Calculations on Ti4MoRh3 (space group I4/mmm) with r²SCAN yield a bare plasma frequency ωpl of 3.72 eV, a Fermi-surface rms average of vF of 3.77 ×10⁵ m/s, a bulk resistivity × electron mean free path of 14.2 ×10⁻¹⁶ Ω m², a minimum plasma energy ħω_p of 3.00 eV, a maximum Drude plasma frequency of 4.03 eV and an electrical resistivity times electron mean free path (ρ·λ) for transport along the best axis of 12.0 ×10⁻¹⁶ Ω m².
Calculations on TiPdAgAl (space group No. 216) with r²SCAN yield a bare plasma frequency ωpl of 3.37 eV, a Fermi-surface rms average of vF of 3.77 ×10⁵ m/s and a bulk resistivity × electron mean free path of 16.8 ×10⁻¹⁶ Ω m².